Calculations on a neutral Ca vacancy defect in Ca2CdI6 (space group C2/m) (27-atom cell, chemical potentials of the pure elements) with r²SCAN+D3(BJ) yield an E_f of 7.18 eV.